Simulation summary

compound	symmetry	system	method	remark	result
aluminium nitride	-	Pd replacing Al (PdAl), net charge -3 e	r2SCAN	-	displacement of Pd from the lattice site 0.46 Å
the reaction Ir(cod)(Cp)* → Ir(cod)* + (Cp)* on Ir(211) precovered with 7.7 NH per nm²	-	1.82 nm² cell, cod: 1,5-cyclooctadiene	rev-vdW-DF2	this method missed its lab check on clean surfaces' barriers; an adsorbate's ring lies on the surface, and has nearly left its metal; a lower path may have been missed; DFT didn't follow the whole path	activation barrier from the adsorbed reactant 1.99 eV
gas-phase reaction between Al(CH3)3 and SiHCl yielding the insertion product Al(SiHClCH3)(CH3)2	-	-	ωB97X-D3(BJ)	an atom bridges the metal and another atom in the product	reaction entropy at 298 K and 1 bar -164.3 J/(mol K); zero-point contribution to the reaction enthalpy 14.6 kJ/mol
zincblende Si0.5Ge0.5	F-43m, #216	Re replacing Si (ReSi), an ordered alloy, charge +1, spin 1, about Td symmetry, nucleus: Ge with 3 Si at 2.41 Å and 1 Re at 2.46 Å, 2.46 Å from the atom with the most spin, mean of 4 alike	DD-PBE0 on HSE06 geometries	the isotropic part lacks core polarization	isotropic ⁷³Ge hyperfine coupling a 10.0 MHz; axial ⁷³Ge hyperfine coupling b (A∥ = a + 2b) 0.73 MHz
free-standing monolayer 1H-MoS2 at 2% biaxial tension with two S vacancies, one in each face and as close as possible, plus one adsorbed Cr atom	-	-	r2SCAN+rVV10	this method missed its lab check	binding energy (at its deepest site, against the free atom, positive if bound) 2.85 eV; energy relative to bulk Cr (at its deepest site) 0.89 eV; energy relative to an adatom on the pristine sheet (at its deepest site) -1.34 eV
hydrogen-passivated Si(100)-2×1 surface with a single H on every dimer atom	-	Mo atom (bonded to O and 4 Cl) of intact adsorbed MoOCl4, coverage 0.85 × 10¹⁴ cm⁻²	r2SCAN ΔSCF on r2SCAN+rVV10 geometries	not checked against measurements; partly dissociated, with a bond stretched by over 18%; at best metastable, as a reacted form is lower; a bond of the surface opens; less sure, as electrons probably drifted into a level that the hole pulls down; about the mean of a spin-split line; less sure for a transition metal in a compound	core-level Mo 3d5/2 binding-energy shift (relative to Mo bonded to O and 4 Cl in gaseous MoOCl4) -4.91 eV; final-state (screening) part of the Mo 3d5/2 shift (relative to Mo bonded to O and 4 Cl in gaseous MoOCl4) -1.49 eV
Al on In's site with added F near the interface of amorphous HfO2 on amorphous In2O3	-	3.0 Å into the amorphous In2O3 from interface 1	HSE06	one site in one model; shallow levels aren't counted; includes a wider rearrangement of the stack	stable charge with the Fermi level at the VBM of amorphous In2O3 1 e; stable charge with the Fermi level at the CBM of amorphous In2O3 -1 e
molybdenum monophosphide	P-6m2, #187	WC prototype, fully relaxed shear in the (10-10)[-12-10] slip system	r2SCAN	-	strain normal to the plane (at 21% shear strain) 3.3 %; strain normal to the plane (at 22.8% shear strain) 3.8 %; strain normal to the plane (at 24.5% shear strain) 4.4 %
amorphous indium zinc oxide (1:1 In:Zn) with one O replaced by F	-	O site originally coordinated by three Zn at 1.97, 1.98 and 2.02 Å and one In at 2.21 Å	DD-PBE0	a learned potential made the glass; not checked against measurements; one site in one model	Fermi level, counted upwards from the conduction band minimum, at which the ion takes two electrons and parts into a neutral O vacancy and a distant ion (charge +1) 0.96 eV
W	Im-3m	ordered alloy with Mo on 1 of 16 W sites, neutral W15Mo cell of symmetry Pm-3m, in tension along [100], other stresses relaxed	RPBE	-	true tensile stress (at 1% tensile strain) 3.74 GPa; true tensile stress (at 2.5% tensile strain) 8.87 GPa; true tensile stress (at 5% tensile strain) 16.4 GPa; true tensile stress (at 7.5% tensile strain) 22.6 GPa; true tensile stress (at 10% tensile strain) 26.1 GPa; true tensile stress (at 12.5% tensile strain) 27.2 GPa
a single Ni adatom on bare InP(110)	-	-	PBEsol	the same calculation in r2SCAN+rVV10 missed its lab check on metal adatoms; the adatom is metastable, as it's lower once it enters or rearranges the surface; it lies within the top layers, so is no ordinary adatom	adsorption energy from the free atom (negative if bound) -4.613 eV
amorphous gallium zinc oxide (2:1 Ga:Zn) with one O replaced by N	-	-	HSE06 (relaxed in HSE06)	a learned potential made the glass; not checked against measurements, and a related check on crystals missed	standard deviation over sites of the effective correlation energy U 0.51 eV
non-crystalline In-Ga oxide of metal composition In:Ga = 1:2	-	Ga atom (bonded to 4 O at 1.84 to 1.88 Å) (the higher in coupling of 2 such), non-defective cell, melt-quench realization 8	r2SCAN	such values missed their lab check; a learned potential made the glass	quadrupole coupling C_Q of ⁷¹Ga 7.3 MHz; field-gradient asymmetry η 0.48
non-crystalline In-Zn oxide of metal composition In:Zn = 1:2	-	In atom (neighbours O at 2.08, 2.10, 2.11 and 2.16 Å; H at 1.83 Å; nearest metal Zn at 2.85 Å; 1.83 Å from the defect) at interstitial H (charge -1; as H on metal; nearest metals In at 1.8 Å, Zn at 1.9 Å, Zn at 2.1 Å, In at 2.9 Å and In at 2.9 Å)	LAK ΔSCF on r2SCAN geometries	not checked against measurements; a learned potential made the glass; usually not the lowest form at this charge; without the cell's charged background, about 0.2 eV higher per unit of positive charge	core-level In 3d binding-energy shift (relative to its element's mean in the defect-free film) -0.39 eV
amorphous Ga2O3	-	Ga atom (neighbours O at 1.84, 1.87, 1.95 and 2.31 Å; H at 1.67 Å; nearest metal Ga at 3.15 Å; 1.67 Å from the defect) at an O vacancy holding one H (charge +1; as H on metal; the missing O was bonded to 3 Ga; nearest metals Ga at 1.7 Å, Ga at 2.1 Å, Ga at 2.3 Å, Ga at 3.3 Å and Ga at 3.3 Å)	LAK on r2SCAN geometries	such values missed their lab check; a learned potential made the glass	quadrupole coupling C_Q of ⁷¹Ga -21.9 MHz; field-gradient asymmetry η 0.30
rutile titanium(IV) oxide	P42/mnm, #136	Ru replacing Ti (RuTi), q = 0, S = 1, near-D2h (mmm) point group	DD-PBE0 on HSE06 geometries	-	net spin on all the O atoms 0.51 electrons; net spin on all the Ru atoms 1.44 electrons; net spin on all the Ti atoms 0.05 electrons
one Cl atom on a free-standing hexagonal BN monolayer with one N atom and its three nearest neighbours removed and each of the 6 pore-edge atoms saturated by one H	-	-	r2SCAN+rVV10	the atom probably desorbs more easily than it passes	zero-point correction to the barrier to pass through the sheet from where it lands 0.01 eV
zinc monoxide	-	vacancy–Ag complex (VZn–AgZn), M_tot = 1 μ_B at q = -2, M_tot = 0 μ_B at q = -3	HISS	the pair isn't bound at some charges; an unsure charge correction; such values missed their lab check	relaxation energy (charge -2, from the geometry of charge -3) 1.29 eV; Huang Rhys factor (charge -2, from the geometry of charge -3) 53; effective phonon energy (charge -2, along the -2/-3 configuration coordinate) 22 meV; relaxation energy (charge -3, from the geometry of charge -2) 1.09 eV; Huang Rhys factor (charge -3, from the geometry of charge -2) 35; effective phonon energy (charge -3, along the -2/-3 configuration coordinate) 27 meV
clean Ge(111)-(2×2) adatom reconstruction	-	reaction B(CH3)3(g) → B(CH3)2* + CH3* (dissociative adsorption; B(CH3)2 goes to the Ge rest atom and CH3 to the Ge adatom) at an adatom and the nearest rest atom (bare Ge and bare Ge), 1.66 nm² simulation cell	r2SCAN+rVV10	-	zero-point correction to the activation barrier (from the adsorbed state) -0.04 eV; zero-point correction to the transition-state energy (relative to the separated reactants) -0.04 eV; zero-point correction to the adsorption energy before reaction 0.00 eV; zero-point correction to the reaction energy (from the separated reactants to the product) 0.00 eV
C diffusion along the Σ7 (321)[-111] symmetric tilt grain boundary in bcc Mo	-	-	RPBE	the same calculation in r2SCAN missed its lab check	activation energy including any defect formation (along [-111]) 0.48 eV; activation energy including any defect formation (along [1-45]) 2.50 eV; activation energy in the easiest direction minus the bulk's -0.76 eV; activation energy in the easiest direction minus the bulk's, plus the segregation energy -2.38 eV
hydrolytic cleavage of the Si-O linkage of Si(CH2SiH3)(OH)2-OSiH3 by water, assisted by H3PO4(aq) (cluster model, low-k film or silane monolayer)	-	extra explicit waters: 3, etchant: 1 M, mechanism: associative	ωB97M-V/C-PCM//B3LYP-D4	this method missed its lab check	Gibbs energy of the reactant complex relative to the separated reactants (25 °C) 19.9 kJ/mol; Gibbs energy of the intermediate relative to the separated reactants (adduct, 25 °C) 99.7 kJ/mol; Gibbs energy of the product complex relative to the separated reactants (25 °C) 24.6 kJ/mol
Pt adatom on freestanding monolayer 1T-ZrS2	-	-	rev-vdW-DF2	-	most stable charge with Fermi level in mid gap 0.00 e
Hdmap adsorbed on Al/Cu-terminated η2-CuAl(001) (axes b < c < a)	-	Hdmap: 1-dimethylamino-2-propanol	detailed balance with unit sticking on r2SCAN+rVV10//rev-vdW-DF2	the same calculation in rev-vdW-DF2 missed its lab check on binding energies	log10 of the desorption rate constant in s⁻¹ (200 °C) 1.4; log10 of the desorption rate constant in s⁻¹ (300 °C) 4.4; log10 of the desorption rate constant in s⁻¹ (400 °C) 6.4
decomposition of surface-bound Si2Cl6 to surface-bound SiCl2SiCl3 and Cl on Si-terminated CoSi2(111) bearing a Cp precoverage of 3.4 per nm²	-	periodic surface cell of 1.49 square nanometres	optB88-vdW//rev-vdW-DF2	the same calculation in rev-vdW-DF2 missed its lab check on clean surfaces' barriers; the surface itself rearranges; the search may have missed a lower arrangement of the layer; the barrier may be too low, as DFT didn't follow the whole path	activation barrier from the adsorbed reactant 1.27 eV; energy of the transition state relative to the gas-phase reactant 0.49 eV
CH3CCHCCH3(ads) → CH3CCHCCH2(ads) + H(ads) on Al-terminated Ni2Al3(10-11)	-	-	optB88-vdW//rev-vdW-DF2	not checked against measurements	reaction energy (each species adsorbed separately) 0.02 eV
CaMgSi2O6 glass	-	reaction Mg-O + NH3 → Mg-NH2 + H-O of one molecule with one Mg-O bond, typical site, 1.96 Å Mg–O bond between the attacked Mg (bonded to 4 O) and the leaving O (bonded to 1 Si, 1 Mg and 1 Ca, at 104° and 127° to the bond)	transition-state theory on r2SCAN+rVV10	not checked against measurements; a learned potential made the glass; other bonds change too; includes the molecule's move from another atom, where it may react more easily; the attacked bond doesn't fully break; no tunnelling or back reaction	log10 of the prefactor in s⁻¹ (including the zero-point term, 25 °C) 13.8; log10 of the prefactor in s⁻¹ (including the zero-point term, 400 °C) 13.3; log10 of the prefactor in s⁻¹ (including the zero-point term, 900 °C) 13.2
breakdown of Ru(C2H5)Cl(CO)3 already adsorbed on Al/Ru-terminated RuAl(110) into RuCl(CO)3* and C2H5*	-	-	rev-vdW-DF2	this method puts whole depositions too far uphill; a ligand is bound by another atom than usual	reaction energy (each species adsorbed separately) -0.23 eV
a 4-atom Pt cluster on β-Si3N4(10-10) with 4.5 NH2 and 4.5 NH per nm²	-	unreacted with the surface	r2SCAN+rVV10	this method missed its lab check; rests on an intact structure that is metastable against reacting with the surface; the flat form isn't level	energy of the heaped or upright form less the flat-lying form 0.18 eV
moly disilicide	I4/mmm, #139	-	r2SCAN	not checked against measurements; may not be converged with the cell's size	Schottky defect formation energy per formula unit (defects far apart) 7.18 eV; antisite pair formation energy (defects far apart) 9.33 eV; Mo Frenkel pair formation energy (defects far apart) 12.50 eV; Si Frenkel pair formation energy (defects far apart) 7.46 eV
step CH3CH* → CH3* + CH* on the θ phase of CuAl2, (101) facet, Al/Cu-terminated	-	-	harmonic transition-state theory on optB88-vdW//rev-vdW-DF2	the same calculation in rev-vdW-DF2 missed its lab check on barriers; the surface itself rearranges	log10 of the forward rate constant in s⁻¹ (200 °C) -3.5; log10 of the forward rate constant in s⁻¹ (300 °C) -0.7; log10 of the forward rate constant in s⁻¹ (400 °C) 1.3; log10 of the backward rate constant in s⁻¹ (300 °C, per site at unit coverages) -1.0
the gas-phase protolysis RuCl4 + (CH3)3CNH2 → Ru((CH3)3CNH)Cl3 + HCl	-	-	r2SCAN-D4//ωB97X-D3(BJ)	the same calculation in ωB97M-V missed its lab check on activation energies; a ground state's spin is unsure	activation enthalpy at 298 K (from separated reactants, singlet path) 20.3 kJ/mol
amorphous InGaZnO4 with an O vacancy, quenched at a rate of 3 K/ps	-	sample size 31 (sites that can act as electron traps), Fermi level at E_C	HISS	a learned potential made the glass; not checked against measurements	share of sites whose stable charge is +2 35 %